When wurtzite gallium monoarsenide (under biaxial strain of +2.4% in the (0001) plane) is calculated with PET-OMat-S+D3(BJ) (machine-learned potential), the lowest zone-centre optic mode frequency (negative when imaginary) is 50.10 cm-1. We ran PBE+U on a sheet of WMoSe4 and found that its lowest zone-centre optic mode frequency (negative when imaginary) is 96.06 cm-1. When LiHV₂O₆ (R3) (in the unit cell of LiHNb₂O₆) is calculated with PBE, the lowest zone-centre optic mode frequency (negative when imaginary) is -1507 cm-1. We ran LDA on L21 SnFe₂Ti and found that its lowest zone-centre optic mode frequency (negative when imaginary) is 240.1 cm-1. When HgLiSi₁₂ (P6/mmm) is calculated with PBE, the lowest zone-centre optic mode frequency (negative when imaginary) is -162.3 cm-1. We ran SevenNet-0 (machine-learned potential) on BiAuAgK₄Sb (Cm) and found that its lowest zone-centre optic mode frequency (negative when imaginary) is 31.31 cm-1. When FeMn2CSi (P4/mmm) is calculated with PET-OMat-S (machine-learned potential), the lowest zone-centre optic mode frequency (negative when imaginary) is -85.38 cm-1. We ran SevenNet-0 (machine-learned potential) on Ba₂OTe (R-3m) and found that its lowest zone-centre optic mode frequency (negative when imaginary) is -73.54 cm-1. When L10 FeNi (P4/mmm) is calculated with PBEsol, the lowest zone-centre optic mode frequency (negative when imaginary) is 214.2 cm-1. When Zr₂CSi (Pmc2₁) is calculated with PET-OMAD-S (machine-learned potential), the lowest zone-centre optic mode frequency (negative when imaginary) is 105.0 cm-1. We ran SevenNet-0 (machine-learned potential) on VCuKN₂ (P-4m2) and found that its lowest zone-centre optic mode frequency (negative when imaginary) is -166.7 cm-1. When Ga2AlP2As (P3m1) is calculated with PBE, the lowest zone-centre optic mode frequency (negative when imaginary) is 63.89 cm-1. We ran r2SCAN on Ti2CN (P-3m1) and found that its lowest zone-centre optic mode frequency (negative when imaginary) is 244.5 cm-1. When Nb₄Ta₂AsP₅ (Imm2) is calculated with PET-OMAD-S (machine-learned potential), the lowest zone-centre optic mode frequency (negative when imaginary) is 56.75 cm-1. When LaIr3Ge2 (P6/mmm) (+3% uniaxial strain along [1-100], other dimensions held) is calculated with MACE-MPA-0 (machine-learned potential), the lowest zone-centre optic mode frequency (negative when imaginary) is 39.84 cm-1. We ran LDA on Y₃C₂Br (P-3m1) (+1.5% biaxial strain in (0001), no Poisson relaxation) and found that its lowest zone-centre optic mode frequency (negative when imaginary) is -120.6 cm-1. We ran MACE-MPA-0 (machine-learned potential) on ordered Mg₀.₅Zn₀.₅Se (Pmc2₁) and found that its lowest zone-centre optic mode frequency (negative when imaginary) is 46.48 cm-1. We ran SevenNet-0 (machine-learned potential) on Nb₂CIn MAX phase and found that its lowest zone-centre optic mode frequency (negative when imaginary) is 39.88 cm-1. We ran PBE on Al₅Ta₃ (P4/mmm) and found that its lowest zone-centre optic mode frequency (negative when imaginary) is 85.01 cm-1. When ordered Sn₀.₅Ge₀.₅S (P4mm) is calculated with rev-vdW-DF2, the lowest zone-centre optic mode frequency (negative when imaginary) is -66.48 cm-1. When AlAg₂Co₂P (P3m1) is calculated with SevenNet-l3i5 (machine-learned potential), the lowest zone-centre optic mode frequency (negative when imaginary) is 87.77 cm-1. When ordered Ta₀.₈Nb₀.₂C (P-6m2) is calculated with PBEsol, the lowest zone-centre optic mode frequency (negative when imaginary) is 45.66 cm-1. When SnPdSc (F-43m) is calculated with PBEsol, the lowest zone-centre optic mode frequency (negative when imaginary) is 154.4 cm-1. We ran rVV10 on SnSe (Cmcm) (-1% uniaxial strain along [100]) and found that its lowest zone-centre optic mode frequency (negative when imaginary) is -57.91 cm-1.